{"compound": "gas-phase reaction BMe2(SMe) → BMe2 + SMe", "method": "PBE0-D3(BJ)", "B-L bond length in the reactant (L = leaving ligand, bound through S) [angstrom]": 1.787, "total WMBO to the leaving ligand": 1.37, "relaxed stretching force constant of the bond being broken [N/m]": 324, "QTAIM charge of the leaving ligand in the reactant [e]": -0.62, "unrelaxed electronic dissociation energy [kJ mol⁻¹]": 458}
{"compound": "layered hexagonal (held flat) GaN with Mg on 12.5% of the cation sites and Si on 12.5% of the cation sites", "system": "stress-free, one quasi-random Ga36Mg6Si6N48 cell", "method": "HSE06 on r2SCAN+rVV10 geometries", "remark": "not checked against measurements", "E − Ewz [meV per formula unit]": 428.0}
{"compound": "TaF3⁺ + H + 2e⁻ channel in electron ionization of gaseous TaHF3", "method": "CCSD(T)//ωB97X-D3(BJ)", "remark": "not checked against measurements", "minimum energy thermochemically required for the reaction at 0 K [eV]": 10.78}
{"compound": "SiH2CH2CHCH2* -> SiHCH2CHCH2* + H* on IrSi(011) with Si termination, in the b < a < c setting", "method": "rev-vdW-DF2", "remark": "this method missed its lab check", "forward activation barrier from the adsorbed reactant [eV]": 0.29}
{"compound": "H/Si(001)-(2×1), H-covered everywhere but the reaction site", "system": "reaction SiHCl3(g) → SiHCl2* + Cl* (dissociative adsorption; SiHCl2 goes to the Sn atom and Cl to the Si atom) at the two atoms of one dimer (bare Si and bare Sn), 2.36 nm² supercell", "method": "transition-state theory on r2SCAN+rVV10", "remark": "this method missed its lab check on barriers", "common logarithm of the rate constant in s⁻¹ for the adsorbed reactant to cross the barrier at 800 °C": 9.7, "common logarithm of the rate constant in s⁻¹ for the adsorbed reactant to cross the barrier at 1000 °C": 10.0}
{"compound": "gaseous Mo(EtCp)(CO)2(NO)", "method": "ωB97M-V//PBE0-D3(BJ)", "ground-state spin multiplicity": 1}
{"compound": "Zr(OH)3-NHZr(OH)3 + H2O reaction (aq, Zr–N cleavage, cluster model of oxidized Zr nitride surface)", "system": "hydrolysis in pure water, 3 additional explicit water molecules", "method": "ωB97M-V/SMD//B3LYP-D4", "remark": "this method missed its lab check; rough, as its top isn't a saddle; the metal has fewer neighbors than in many solids, so may react far more easily than its film; the metal may hold too few waters; ωB97M-V's barriers on metals are below measured ones; forms with a further bridge, which can be much lower, were left out", "largest free energy barrier at 25 °C measured from the reactants or any preceding minimum [kJ mol⁻¹]": 43.9, "log10 of the per-bond transition state theory rate in s⁻¹ at 25 °C in pure H2O": 5.1}
{"compound": "CrOBr3⁺ → CrOBr2⁺ + Br (gas phase)", "method": "ωB97M-V//ωB97X-D3(BJ)", "remark": "not checked against measurements; unsure, as CCSD(T) disagrees; the double hybrid and the other functionals disagree; a ground state's spin is unsure; spin-contaminated", "dissociation energy at 0 K [eV]": 1.81}